First-principles data

Crystal	Space group	System	Method	Remark	Result	lab value
ScNb2Si2	P4/mbm	neutral Nb vacancy, 30-atom cell, from the pure elements	rMS-RPBEl	doubtful: it includes the strain energy of another functional's geometry	formation energy 3.64 eV	-
Pb2SnS2Te	P-3m1	(11-20) slab, 8.5 Å film	r2SCAN meta-GGA	-	electron affinity 3.37 eV	-
Mn6FeGaN2	Fm-3m	-	r2SCAN meta-GGA	-	lattice constant a 7.865 Å	-
Sc2MnRh3	Cmmm	(100) surface, 6.5 Å film	r2SCAN+rVV10	-	work function 4.29 eV	-
BiSb5Se6Te3	Cm	-	rMS-RPBEl	doubtful: it includes the strain energy of another functional's geometry	formation energy -0.14 eV per atom	-
ZrPt2S2Se4	Cm	nanosheet, 1 layer	HSE06+D3	doubtful	electron affinity 4.52 eV	-
ordered In0.625Al0.375Sb	Pm	neutral Sb vacancy (site 8 of 8), 32-atom cell, from the pure elements	MS-PBEl	doubtful: it includes the strain energy of another functional's geometry	formation energy 2.25 eV	-
ScMnCo2C	P2/m	Fe substituting for Co, 1 in 12	PET-OMat-S (machine-learned potential)	-	substitution energy 0.12 eV	-
TiRh3	Pm-3m	-	MS2	-	density of states within about 0.4 eV of the Fermi level 0.782 states/eV per atom	-
Ba2CaTi3F18	Immm	-	PET-MAD-S 1.6 (machine-learned potential)	-	formation energy -3.91 eV per atom	-
Au8Ag3In2	Cmmm	-	AM05	doubtful: it includes the strain energy of another functional's geometry	formation energy 0.06 eV per atom	-
Al2O3	P21/c	(001) slab, 10.1 Å film	DFT-LDA	doubtful: it includes the strain energy of another functional's geometry	surface energy 1.69 J/m²	Al2O3 (phase not stated): mean surface energy = 0.905 J/m² (polycrystal)